According to DFT (PBE), Hg2SSe (R-3m, No. 166) has a Debye temperature from elastic constants of 158.7 K.